Calculated properties

compound & symmetry & system & functional & remark & result & experimental value \\
\hline
alpha-Ga2O3 & R-3c & -0.8% biaxial strain in the (0001) plane & GFN1-xTB (tight binding) & - & strain energy 1.269 meV/atom; average of the two in-plane principal stresses (tension taken as positive) -2.460 GPa & - \\
TaIrTe4 & Pmn21 & +2% biaxial strain in the (001) plane, other dimensions held & PBE+D3(BJ) & - & strain energy 8.511 meV/atom; average of the two in-plane principal stresses (tension taken as positive) 2.605 GPa & - \\
AuPdSn$_2$ & P-3m1, No. 164 & ε_[0001] = +0.75%, uniaxial & GGA-PBE & - & average strain perpendicular to the loading direction -0.248 % & - \\
RhSb$_3$ & Im-3, No. 204 & (001) biaxial strain, ε = +2.4% & DFT-LDA & - & strain energy 18.56 meV/atom; average of the two in-plane principal stresses (tension taken as positive) 4.933 GPa & - \\
As$_2$BGa & R3m, No. 160 & +2% (10-10) biaxial strain, out-of-plane dimension fixed & CHGNet 0.3.0 (machine-learned potential) & - & strain energy 7.318 meV/atom; average of the two in-plane principal stresses (tension taken as positive) 2.991 GPa & - \\
CdGeN2 & R3m & - & GGA-PBE & doubtful: it includes the strain energy of another functional's geometry & ΔH$_f$ 0.36 eV/atom & - \\
Cd3Br4Cl2 & P-1 & -3.6% biaxial strain in the (100) plane & r2SCAN+D3(BJ) & - & a 6.757 Å; length of lattice vector b 6.573 Å; length of lattice vector c 6.579 Å; ρ$_{calc}$ 5.060 g/cc; ⟨d$_{NN}$⟩ 2.685 Å; d$_{min}$(Br–first shell) 2.746 Å & - \\
BGaN$_2$ & P3m1, No. 156 & - & GW (G₀W₀@PBE) & - & calculated E$_g$ 2.18 eV & - \\
β-CoH$_2$O$_2$ & - & -1.5% (0001) biaxial strain, out-of-plane dimension fixed & rev-vdW-DF2 & doubtful: the average over energy may be far from the value at the Fermi level itself, and can even change the other way & DOS near E$_F$ (about ±0.2 eV) 0.843 states/eV per atom & - \\
MnS$_2$ & Pa-3, No. 205 & - & HSE & - & maximum local spin moment 1.106 μB & MnS2 (pyrite, Pa-3): ordered moment 5 μB (for Mn) \\
ScTaO4 & P-4m2 & - & DFT-LDA & - & hole effective mass m$_h$* harmonically averaged over directions 1.148 m_e & - \\
Pb2STe & C2/m & - & PET-OMat-S (machine-learned potential) & - & mean atomic volume 37.5 Å³/atom & - \\
As$_2$In$_3$N & Imm2, No. 44 & (001) biaxial strain, ε = +3% & GGA-PBEsol & - & strain energy 9.482 meV/atom; average of the two in-plane principal stresses (tension taken as positive) 2.189 GPa & - \\
tetragonal Si$_2$W & I4/mmm, No. 139 & ε_[110] = -1.2%, uniaxial & GGA-PBEsol & - & calculated E$_g$ 0.00 eV & Si2W (hexagonal, P6222): band gap 0.4 eV (film, from temperature dependence of resistivity, resistivity versus temperature) \\
η-Fe$_5$Si$_3$ & - & (0001) biaxial strain, ε = -1% & PW91 & - & net magnetic moment μ 0.87 Bohr magnetons per atom & unstrained Fe5Si3 (D8_8 (Mn5Si3 type), P63/mcm): saturation moment per atom 0.606 μB (0 K) \\
Nb5MoC3N3 & P3m1 & - & r²SCAN & - & mean atomic volume 10.8 Å³/atom & - \\
clinopyroxene GeMgO$_3$ & - & ε_[001] = +1.2%, uniaxial & DFT-LDA & - & hole effective mass m$_h$* harmonically averaged over directions 1.918 m_e; strain energy 0.974 meV/atom; uniaxial stress σ (positive in tension) 2.430 GPa & - \\
MgCdSe2 & I-42d & - & SevenNet-l3i5+D3(BJ) (machine-learned potential) & - & shear modulus (VRH average) 14.62 GPa; Young's modulus (Voigt–Reuss–Hill average) 39.86 GPa; single-crystal elastic constant C11 59.12 GPa; single-crystal elastic constant C12 42.50 GPa; single-crystal elastic constant C13 42.77 GPa; single-crystal elastic constant C33 61.32 GPa & - \\
AlN & P6$_3$/mmc, No. 194 & ε_[11-20] = +1.5%, uniaxial & revTPSS & doubtful & conduction-band effective mass 0.42 m_e & - \\
Ag$_2$AlCo & P3m1, No. 156 & - & GGA-PBEsol & without LO-TO splitting & maximum zone-center phonon frequency (no LO-TO splitting) 330 cm^-1 & - \\
2H-Se$_2$W & - & (0001) biaxial strain, ε = +3% & GFN1-xTB (tight binding) & - & calculated minimum direct band gap 1.565 eV & unstrained Se2W (2H, P63/mmc): smallest direct gap 1.73 eV \\
MnP-type FeP & Pnma & -1.5% biaxial strain in the (001) plane & PET-OMat-S (machine-learned potential) & - & strain energy 6.389 meV/atom; average of the two in-plane principal stresses (tension taken as positive) -6.149 GPa & - \\
FeRu & P4/mmm, No. 123 & ε_[100] = +0.5%, uniaxial & GGA-PBEsol & doubtful & DOS near E$_F$ (about ±0.2 eV) 1.346 states/eV per atom; average Fermi velocity 4.439 10⁵ m/s; strain energy 0.406 meV/atom; uniaxial stress σ (positive in tension) 2.485 GPa & - \\
ordered InP$_{0.5}$Sb$_{0.5}$ & P-4m2, No. 115 & - & r²SCAN & without LO-TO splitting & maximum zone-center phonon frequency (no LO-TO splitting) 294 cm^-1 & - \\